cyclo[CCCHCHCHCH] on Ru/Si-terminated CsCl-type RuSi(110) by optB88-vdW//rev-vdW-DF2 (remark: the same calculation in rev-vdW-DF2 missed its lab check) → formation energy (against CH4(g) and H2(g)) 6.91 eV